HSE06 hybrid DFT run on In2Se3 (Cmc21), carriers: both finished: HSE06 electron effective mass along the lightest direction = 0.20 mₑ, HSE06 electron effective mass along the heaviest direction = 0.44 mₑ, assured conduction-band density of states effective mass at the HSE06 level = 0.27 mₑ, HSE06 Fermi surface complexity factor for electrons = 1, assured HSE06 conduction-band complexity factor = 1, minimum vertical separation between the two lowest conduction bands near the CBM (HSE06) = 0.56 eV
HSE06 hybrid DFT run on KTaO3 (Pm-3m), carriers: electrons finished: HSE06 electron effective mass along the lightest direction = 0.47 mₑ, HSE06 electron effective mass along the heaviest direction = 0.47 mₑ, assured conduction-band density of states effective mass at the HSE06 level = 0.78 mₑ, HSE06 Fermi surface complexity factor for electrons = 2.1, assured HSE06 conduction-band complexity factor = 2.1, minimum vertical separation between the two lowest conduction bands near the CBM (HSE06) = 0.00 eV
HSE06 hybrid DFT run on ZnGeAsP (Cc), carriers: both finished: HSE06 electron effective mass along the lightest direction = 0.18 mₑ, HSE06 electron effective mass along the heaviest direction = 0.39 mₑ, electron density-of-states effective mass (HSE06) = 0.43 mₑ, assured conduction-band density of states effective mass at the HSE06 level = 0.25 mₑ, HSE06 Fermi surface complexity factor for electrons = 2.5, assured HSE06 conduction-band complexity factor = 1.5
HSE06 hybrid DFT run on AsSe (P21/c), carriers: electrons finished: HSE06 electron effective mass along the lightest direction = 0.20 mₑ, HSE06 electron effective mass along the heaviest direction = 0.69 mₑ, assured conduction-band density of states effective mass at the HSE06 level = 0.67 mₑ, HSE06 Fermi surface complexity factor for electrons = 2.5, assured HSE06 conduction-band complexity factor = 2.5, minimum vertical separation between the two lowest conduction bands near the CBM (HSE06) = 0.71 eV